| formula | case | method | remark | 0 K thermochemical limit for the reaction [eV] |
|---|---|---|---|---|
| CF$_{3}$C⁺ (rearranged) + O + 2e⁻ channel in the electron ionization of gas-phase CF$_{3}$CO | parent molecule: trifluoroacetyl radical | CCSD(T)//ωB97X-D3(BJ) | not checked against measurements | 16.51 |
| gas-phase ion-pair formation e⁻ + Mg(NHMe)2 → Mg(NHMe)⁻ + NHMe⁺ (rearranged) + e⁻ | - | PBE0-D3(BJ)//ωB97X-D3(BJ) | not checked against measurements | 8.00 |
| the gas-phase dissociative ionization e⁻ + SiMe2(NH2) → SiMe(NH2) + CH3⁺ + 2 e⁻ | - | B2GP-PLYP-D3(BJ)//ωB97X-D3(BJ) | not checked against measurements | 11.84 |
| polar dissociation of an isolated BH$_{3}$(AsH$_{3}$) molecule to BH$_{2}$(AsH$_{3}$)⁺ and H⁻ by electron impact | - | r2SCAN-D4//ωB97X-D3(BJ) | not checked against measurements | 9.95 |